Calculated properties

[r2SCAN] monoclinic Na2ZnSnSeTe3 (#8): mean distance from the Na site to its 4 nearest neighbours = 3.000 Å